Relaxed structures from a DFT study of Sb on Zr's site in ZrO2 (P21/c)

They can include metastable forms and reference structures, such as a clean host or a free molecule. Learned potentials proposed many of the starting structures, and made any amorphous part.

A periodic cell (O96SbZr47, charge -1), relaxed in HSE06:
144
Lattice="-4.2917 -10.4497 -5.2508 4.2917 -10.4497 5.2508 -11.1685 5.2249 5.2802" pbc="T T T"
Zr -3.382 -10.232 -3.724
O -4.948 -9.103 -2.738
O -4.49 -11.788 -2.495
O -4.494 -6.568 -2.494
O -2.619 -14.772 -1.829
O -7.783 -9.578 -1.811
O -2.623 -9.556 -1.83
O -2.62 -4.336 -1.836
Zr -6.037 -10.639 -1.528
Zr -6.057 -5.445 -1.519
Zr -3.815 -13.282 -1.089
Zr -8.974 -8.052 -1.097
Zr -3.809 -8.053 -1.093
O -2.101 -17.393 -0.788
O -7.081 -12.208 -0.759
O -2.095 -12.17 -0.796
O -12.427 -6.926 -0.765
O -7.254 -6.937 -0.782
O -2.103 -6.942 -0.793
O -5.361 -3.955 -0.163
O -0.236 -19.634 -0.101
O -5.362 -14.418 -0.099
O -0.218 -14.403 -0.135
O -5.374 -9.176 -0.114
O -0.238 -9.185 -0.131
O -10.542 -9.123 -0.123
O -10.551 -3.951 -0.107
O -0.229 -3.954 -0.121
O -10.085 -6.481 0.136
O -4.93 -6.499 0.133
O -4.858 -11.711 0.168
O -3.039 -13.959 0.798
O -8.202 -8.742 0.796
O -3.041 -8.733 0.794
O -13.363 -3.507 0.824
O -8.22 -3.522 0.796
O -3.056 -3.509 0.803
Zr -1.344 -18.067 1.106
Zr -1.33 -12.842 1.094
Zr -11.641 -7.614 1.112
Zr -6.504 -7.615 1.122
Zr -1.329 -7.615 1.106
Zr -11.65 -2.392 1.124
Zr -6.49 -2.39 1.118
Zr -1.35 -2.393 1.11
Zr -6.422 -12.823 1.163
Zr -4.239 -15.456 1.54
Zr 0.91 -15.451 1.519
Zr -9.414 -10.21 1.544
Zr -4.225 -10.215 1.542
Zr 0.91 -10.226 1.522
Zr -9.397 -5.007 1.548
Zr -4.266 -5.011 1.519
Zr 0.913 -5.003 1.53
Zr -4.277 0.206 1.53
O -2.528 -16.563 1.838
O -7.687 -11.356 1.841
O -2.521 -11.349 1.843
O -2.522 -6.139 1.836
O -2.536 -0.893 1.841
O -7.727 -6.166 1.861
O -12.843 -6.117 1.856
O -7.802 -0.964 1.873
O -5.91 -4.004 2.37
O -5.796 -14.325 2.531
O -0.651 -14.332 2.484
O -10.967 -9.103 2.521
O -5.811 -9.118 2.515
O -0.655 -9.11 2.508
O -10.971 -3.885 2.522
O -0.656 -3.882 2.512
O -5.811 1.405 2.518
O -5.469 -1.185 2.589
O -0.193 -11.799 2.732
O -5.351 -16.984 2.766
O -10.516 -11.793 2.798
O -5.349 -11.789 2.777
O -10.519 -6.572 2.768
O -5.358 -6.592 2.762
O -0.189 -6.577 2.757
O -10.537 -1.347 2.779
O -8.64 -14.773 3.44
O -3.469 -14.769 3.424
O -3.47 -9.559 3.429
O 1.664 -9.569 3.434
O -8.633 -9.549 3.446
O -3.46 -4.408 3.422
O -8.646 -4.337 3.444
O -8.641 0.909 3.435
Zr -6.932 -15.892 3.745
Zr -6.932 -10.673 3.745
Zr -1.757 -10.681 3.729
Zr -1.745 -5.473 3.733
Zr -12.075 -5.446 3.749
Zr -6.902 -5.422 3.744
Zr -6.936 -0.231 3.734
Zr -12.077 -10.675 3.753
Zr -12.08 -0.219 3.755
Zr 0.478 -13.282 4.142
Zr -9.842 -13.282 4.184
Zr -4.673 -13.29 4.184
Zr -4.677 -8.066 4.169
Zr 0.482 -8.069 4.168
Zr -9.821 -8.049 4.173
Sb -4.492 -2.853 4.242
Zr -9.831 -2.835 4.174
Zr -9.835 2.388 4.179
O -8.129 -12.164 4.48
O -2.972 -12.156 4.484
O 2.198 -12.178 4.462
O -2.948 -6.966 4.465
O -8.113 -6.935 4.487
O -8.137 -1.728 4.484
O -6.25 -9.19 5.142
O -1.086 -9.196 5.139
O -0.612 -11.735 5.33
O -6.358 -4.064 5.278
O -10.947 -11.718 5.412
O -5.807 -11.723 5.39
O -10.934 -6.49 5.394
O -5.756 -6.54 5.396
O -0.627 -6.505 5.389
O -10.947 -1.263 5.406
O -10.945 3.955 5.408
O -5.907 -1.15 5.463
O -3.906 -8.754 6.056
O -9.066 -8.727 6.07
O 1.241 -8.714 6.058
O -9.104 -3.484 6.089
O -3.868 -3.537 6.089
O -9.065 1.716 6.066
Zr -7.354 -7.611 6.366
Zr -2.21 -7.607 6.369
Zr -7.352 -2.395 6.373
Zr -5.119 -10.234 6.798
Zr -5.149 -5.019 6.817
O -8.555 -11.344 7.106
O -8.546 -6.115 7.115
O -3.407 -6.132 7.11
O -8.565 -0.898 7.128
O -6.685 -9.1 7.781
O -6.687 -3.872 7.834
O -6.222 -6.562 8.026
Zr -7.789 -5.444 9.017

A periodic cell (O96SbZr47, charge +1), relaxed in HSE06:
144
Lattice="-4.2917 -10.4497 -5.2508 4.2917 -10.4497 5.2508 -11.1685 5.2249 5.2802" pbc="T T T"
Zr -3.377 -10.232 -3.736
O -4.954 -9.116 -2.756
O -4.492 -11.789 -2.494
O -4.495 -6.574 -2.507
O -2.603 -4.31 -1.85
O -2.619 -14.766 -1.836
O -7.761 -9.563 -1.833
O -2.618 -9.539 -1.837
Zr -6.037 -10.644 -1.532
Zr -6.066 -5.459 -1.531
Zr -3.813 -13.282 -1.098
Zr -8.968 -8.083 -1.08
Zr -3.805 -8.048 -1.1
O -2.112 -17.377 -0.783
O -2.118 -12.154 -0.777
O -12.416 -6.95 -0.766
O -7.267 -6.952 -0.783
O -2.118 -6.906 -0.757
O -7.266 -12.149 -0.744
O -5.371 -3.945 -0.17
O -0.219 -19.624 -0.148
O -5.396 -14.388 -0.108
O -0.227 -14.4 -0.127
O -10.532 -9.222 -0.094
O -5.365 -9.169 -0.125
O -0.224 -9.17 -0.116
O -10.548 -3.973 -0.102
O -0.23 -3.953 -0.122
O -4.946 -11.706 0.137
O -10.088 -6.52 0.146
O -4.944 -6.484 0.122
O -3.062 -13.959 0.799
O -8.188 -8.764 0.794
O -3.049 -8.715 0.804
O -13.355 -3.514 0.808
O -8.23 -3.524 0.795
O -3.052 -3.515 0.781
Zr -1.325 -18.063 1.09
Zr -1.344 -12.838 1.109
Zr -11.654 -7.627 1.132
Zr -6.493 -7.624 1.109
Zr -1.357 -7.583 1.127
Zr -6.503 -2.457 1.11
Zr -11.646 -2.393 1.13
Zr -1.346 -2.394 1.102
Zr -6.421 -12.824 1.17
Zr -4.24 -15.462 1.533
Zr 0.913 -15.449 1.519
Zr -4.23 -10.21 1.539
Zr 0.897 -10.225 1.53
Zr -9.42 -5.021 1.55
Zr -4.293 -4.982 1.502
Zr 0.895 -4.995 1.532
Zr -4.207 0.231 1.514
Zr -9.372 -10.223 1.574
O -2.539 -16.586 1.835
O -7.673 -11.362 1.878
O -2.537 -11.341 1.852
O -7.735 -6.178 1.857
O -12.847 -6.129 1.867
O -2.572 -6.087 1.903
O -7.631 -0.9 1.864
O -2.533 -0.909 1.86
O -5.937 -4.036 2.352
O -5.81 -14.341 2.523
O -0.651 -14.334 2.487
O -10.955 -9.108 2.53
O -5.808 -9.125 2.513
O -0.655 -9.088 2.506
O -10.973 -3.884 2.533
O -0.673 -3.877 2.515
O -5.792 1.277 2.513
O -5.369 -17.053 2.763
O -10.52 -11.795 2.771
O -5.338 -11.796 2.777
O -0.213 -11.782 2.769
O -10.527 -6.566 2.781
O -5.364 -6.601 2.752
O -0.237 -6.54 2.775
O -10.499 -1.345 2.784
O -5.333 -1.562 2.875
O -8.628 -14.783 3.428
O -3.486 -14.794 3.423
O -8.62 -9.546 3.438
O -3.472 -9.535 3.432
O 1.682 -9.531 3.404
O -8.635 -4.321 3.425
O -3.601 -4.202 3.447
O -8.621 0.884 3.443
Zr -6.917 -5.445 3.69
Zr -6.934 -0.238 3.748
Zr -6.922 -15.916 3.756
Zr -12.074 -10.664 3.761
Zr -6.913 -10.669 3.758
Zr -1.778 -10.68 3.755
Zr -12.083 -5.442 3.763
Zr -1.798 -5.422 3.756
Zr -12.072 -0.219 3.754
Zr 0.486 -13.283 4.143
Zr 0.471 -8.049 4.143
Zr -9.816 -13.285 4.166
Zr -4.676 -13.301 4.175
Zr -4.679 -8.058 4.163
Zr -9.827 -8.049 4.179
Zr -9.834 -2.844 4.179
Zr -9.833 2.386 4.176
Sb -4.611 -2.75 4.323
O -8.117 -12.161 4.491
O -2.969 -12.181 4.47
O 2.178 -12.141 4.477
O -8.126 -6.934 4.486
O -2.994 -6.897 4.501
O -8.113 -1.702 4.517
O -6.137 -3.874 5.023
O -6.228 -9.173 5.149
O -1.086 -9.163 5.13
O -10.939 -11.717 5.397
O -5.783 -11.721 5.405
O -0.65 -11.713 5.426
O -10.951 -6.493 5.413
O -5.81 -6.457 5.39
O -0.65 -6.483 5.38
O -10.946 -1.269 5.422
O -5.701 -1.317 5.4
O -10.942 3.952 5.399
O 1.251 -8.75 6.031
O -9.055 -8.745 6.057
O -3.902 -8.737 6.063
O -9.034 -3.538 6.054
O -3.899 -3.473 6.063
O -9.067 1.705 6.066
Zr -7.361 -7.609 6.366
Zr -2.193 -7.631 6.365
Zr -7.38 -2.382 6.393
Zr -5.091 -10.233 6.801
Zr -5.094 -5.037 6.805
O -8.55 -11.36 7.127
O -8.566 -6.138 7.126
O -3.395 -6.125 7.109
O -8.564 -0.907 7.125
O -6.661 -3.896 7.721
O -6.654 -9.109 7.774
O -6.213 -6.565 8.018
Zr -7.79 -5.449 8.998

A periodic cell (O96SbZr47, net moment 1 μB), relaxed in HSE06:
144
Lattice="-4.2917 -10.4497 -5.2508 4.2917 -10.4497 5.2508 -11.1685 5.2249 5.2802" pbc="T T T"
Zr -3.38 -10.232 -3.729
O -4.951 -9.111 -2.746
O -4.494 -11.79 -2.495
O -4.496 -6.572 -2.5
O -2.618 -14.773 -1.833
O -7.773 -9.562 -1.823
O -2.619 -9.548 -1.835
O -2.616 -4.327 -1.841
Zr -6.045 -10.644 -1.532
Zr -6.062 -5.451 -1.523
Zr -3.813 -13.285 -1.096
Zr -8.972 -8.064 -1.089
Zr -3.809 -8.053 -1.097
O -2.106 -17.389 -0.789
O -7.204 -12.172 -0.757
O -2.107 -12.162 -0.789
O -12.418 -6.938 -0.768
O -7.26 -6.943 -0.783
O -2.108 -6.929 -0.779
O -5.372 -3.952 -0.151
O -0.228 -19.631 -0.122
O -5.38 -14.402 -0.107
O -0.225 -14.404 -0.131
O -10.535 -9.181 -0.108
O -5.372 -9.173 -0.12
O -0.228 -9.178 -0.125
O -10.543 -3.962 -0.105
O -0.228 -3.956 -0.123
O -4.919 -11.711 0.144
O -10.084 -6.501 0.141
O -4.934 -6.492 0.129
O -3.052 -13.958 0.798
O -8.198 -8.747 0.798
O -3.046 -8.727 0.798
O -13.357 -3.514 0.814
O -8.216 -3.517 0.802
O -3.054 -3.51 0.794
Zr -1.341 -18.068 1.098
Zr -1.337 -12.841 1.1
Zr -11.646 -7.62 1.121
Zr -6.497 -7.617 1.114
Zr -1.341 -7.603 1.113
Zr -11.647 -2.393 1.125
Zr -6.489 -2.407 1.115
Zr -1.347 -2.393 1.105
Zr -6.431 -12.826 1.158
Zr -4.241 -15.458 1.536
Zr 0.909 -15.453 1.52
Zr -4.232 -10.214 1.538
Zr 0.905 -10.227 1.524
Zr -9.403 -5.009 1.548
Zr -4.271 -4.997 1.519
Zr 0.907 -5.002 1.528
Zr -4.255 0.211 1.53
Zr -9.392 -10.221 1.552
O -2.534 -16.572 1.836
O -2.532 -11.346 1.842
O -2.534 -0.897 1.845
O -7.679 -11.356 1.857
O -7.715 -6.153 1.855
O -12.844 -6.124 1.861
O -2.542 -6.116 1.86
O -7.712 -0.916 1.856
O -5.888 -3.97 2.412
O -5.806 -14.33 2.524
O -0.654 -14.334 2.49
O -10.96 -9.107 2.523
O -5.81 -9.116 2.513
O -0.656 -9.103 2.506
O -10.968 -3.884 2.527
O -0.66 -3.881 2.51
O -5.809 1.351 2.514
O -0.204 -11.793 2.745
O -5.382 -1.314 2.712
O -5.36 -17.013 2.764
O -10.514 -11.795 2.777
O -5.345 -11.793 2.773
O -10.519 -6.569 2.773
O -5.361 -6.587 2.759
O -0.208 -6.564 2.761
O -10.516 -1.345 2.779
O -8.632 -14.774 3.429
O -3.479 -14.781 3.425
O -8.629 -9.551 3.438
O -3.475 -9.55 3.427
O 1.67 -9.555 3.42
O -8.639 -4.331 3.437
O -3.507 -4.33 3.438
O -8.633 0.898 3.435
Zr -6.926 -15.901 3.747
Zr -6.923 -10.673 3.749
Zr -1.768 -10.678 3.735
Zr -6.911 -5.438 3.727
Zr -1.768 -5.45 3.741
Zr -6.926 -0.232 3.735
Zr -12.075 -10.672 3.754
Zr -12.077 -5.445 3.754
Zr -12.077 -0.22 3.753
Zr 0.478 -13.284 4.145
Zr -9.831 -13.285 4.176
Zr -4.671 -13.292 4.179
Zr -9.826 -8.054 4.173
Zr -4.678 -8.062 4.166
Zr 0.476 -8.063 4.159
Zr -9.829 -2.838 4.176
Zr -9.832 2.385 4.176
Sb -4.579 -2.813 4.269
O -8.123 -12.164 4.484
O -2.968 -12.167 4.473
O 2.188 -12.166 4.465
O -8.119 -6.938 4.483
O -2.966 -6.94 4.475
O -8.116 -1.718 4.492
O -6.242 -9.184 5.145
O -1.09 -9.183 5.136
O -6.246 -3.981 5.176
O -10.944 -11.72 5.402
O -5.794 -11.723 5.396
O -0.63 -11.723 5.367
O -10.942 -6.493 5.4
O -5.783 -6.508 5.393
O -0.637 -6.494 5.384
O -10.944 -1.268 5.41
O -5.783 -1.254 5.411
O -10.944 3.953 5.404
O 1.242 -8.733 6.047
O -9.064 -8.738 6.063
O -3.909 -8.739 6.058
O -9.067 -3.509 6.072
O -3.897 -3.498 6.065
O -9.065 1.712 6.065
Zr -7.359 -7.615 6.367
Zr -2.203 -7.616 6.365
Zr -7.359 -2.392 6.379
Zr -5.108 -10.23 6.797
Zr -5.129 -5.029 6.812
O -8.553 -11.353 7.115
O -8.552 -6.124 7.115
O -3.4 -6.121 7.102
O -8.555 -0.899 7.117
O -6.674 -9.104 7.777
O -6.678 -3.884 7.786
O -6.218 -6.564 8.022
Zr -7.791 -5.447 9.009
